{"compound": "WMoO4", "space_group": "Cmmm", "system": "(010) surface, 10.5 Å film", "method": "PET-OMAD-S (machine-learned potential)", "E_surf [J/m^2]": 1.54}
{"compound": "rock-salt KCl", "space_group": "Fm-3m", "system": "(001) surface, 18.7 Å film", "experimental value": "surface energy = 0.11 J/m² ((001) face, extrapolated to 0 K, cleavage or contact angle)", "method": "SevenNet-l3i5 (machine-learned potential)", "E_surf [J/m^2]": 0.11}
{"compound": "B20 RuSi(001)", "system": "9.4 Å slab", "method": "PET-MAD-S 1.6+D3(BJ) (machine-learned potential)", "E_surf [J/m^2]": 2.77}
{"compound": "NaLiO4", "space_group": "P2/m", "system": "(110) surface, 5.1 Å film", "method": "MACE-MPA-0 (machine-learned potential)", "E_surf [J/m^2]": 0.18}
{"compound": "monoclinic intermetallic Li2ScAg2(110)", "space_group": "C2/m, #12", "system": "3.5 Å slab", "method": "PBEsol", "E_surf [J/m^2]": 1.04}
{"compound": "orthorhombic NbTaAsP(010)", "space_group": "Imm2, #44", "system": "3.4 Å slab", "method": "PBEsol", "remark": "doubtful: it includes the strain energy of another functional's geometry", "E_surf [J/m^2]": 2.06}
{"compound": "orthorhombic SnPb2SeTe2(100)", "space_group": "Imm2, #44", "system": "8.9 Å slab", "method": "revTPSS", "remark": "doubtful: it includes the strain energy of another functional's geometry", "E_surf [J/m^2]": 0.28}
{"compound": "orthorhombic tantalum tungsten molybdenum silicide Ta2WMoSi8(010)", "space_group": "Cmm2, #35", "system": "12.0 Å slab", "method": "PBE", "E_surf [J/m^2]": 2.09}
{"compound": "melilite-type La2Si3N4O3(100)", "system": "11.7 Å slab", "method": "vdW-DF-cx", "remark": "doubtful: it includes the strain energy of another functional's geometry", "E_surf [J/m^2]": 2.53}
{"compound": "akimotoite (MgSiO3)", "space_group": "R-3", "system": "(11-20) surface, 7.1 Å film", "method": "LDA", "E_surf [J/m^2]": 1.77}
{"compound": "tetragonal strontium silver aluminum antimonide SrAg2AlSb(100)", "space_group": "I4mm, #107", "system": "6.7 Å slab", "method": "LDA", "E_surf [J/m^2]": 0.95}
{"compound": "trigonal Hf2N2Se(10-11)", "space_group": "P-3m1, #164", "system": "5.6 Å slab", "method": "PBEsol", "E_surf [J/m^2]": 2.11}
{"compound": "ilmenite-type ZnGeO3(11-20)", "system": "7.5 Å slab", "method": "PBEsol", "E_surf [J/m^2]": 1.19}
{"compound": "TiO2(B)", "system": "(100) surface, 5.8 Å slab", "experimental value": "TiO2 (rutile, P42/mnm): mean surface energy = 2.2 J/m² (calorimetry)", "method": "PBEsol", "E_surf [J/m^2]": 0.48}
{"compound": "SrSi2", "space_group": "P4132", "system": "(001) surface, 9.7 Å film", "method": "revTPSS", "remark": "doubtful: it includes the strain energy of another functional's geometry", "E_surf [J/m^2]": 0.91}
{"compound": "tetragonal ordered Sc0.5In0.5N(110)", "space_group": "P4/mmm, #123", "system": "11.5 Å slab", "method": "LDA", "E_surf [J/m^2]": 1.23}
{"compound": "trigonal Pb3SeTe2(11-20)", "space_group": "P-3m1, #164", "system": "6.8 Å slab", "method": "PET-MAD-S 1.6 (machine-learned potential)", "E_surf [J/m^2]": 0.53}
{"compound": "CsCl-type AlFe(110)", "system": "4.0 Å slab", "method": "PBE", "remark": "doubtful: it includes the strain energy of another functional's geometry", "E_surf [J/m^2]": 1.73}
{"compound": "cubic lutetium nitride LuN(001)", "space_group": "Fm-3m, #225", "system": "14.3 Å slab", "method": "WC", "remark": "doubtful: it includes the strain energy of another functional's geometry", "E_surf [J/m^2]": 1.32}
{"compound": "hexagonal La2O3", "space_group": "P-3m1", "system": "(0001) surface, 12.4 Å film", "method": "SevenNet-0 (machine-learned potential)", "E_surf [J/m^2]": 0.67}
{"compound": "trigonal indium gallium aluminum phosphide InGaAl2P4(11-20)", "space_group": "P3m1, #156", "system": "9.8 Å slab", "method": "PBEsol", "E_surf [J/m^2]": 0.74}
{"compound": "hexagonal WO3", "space_group": "P6/mmm", "system": "(11-20) surface, 12.4 Å film", "method": "PBEsol", "remark": "doubtful: it includes the strain energy of another functional's geometry", "E_surf [J/m^2]": 1.35}
{"compound": "ilmenite-type SnZnO3(0001)", "system": "18.7 Å slab", "method": "PBEsol+D3(BJ)", "remark": "doubtful: it includes the strain energy of another functional's geometry", "E_surf [J/m^2]": 1.06}
{"compound": "trigonal Te(10-11)", "system": "9.5 Å slab", "method": "LDA", "E_surf [J/m^2]": 0.31}